We ran r2SCAN+rVV10 on the (010) surface of polar orthorhombic (Pmn21) HfO2 (bare, lowest termination found) (remark: not checked against measurements) and found that its surface energy is 1.28 J/m².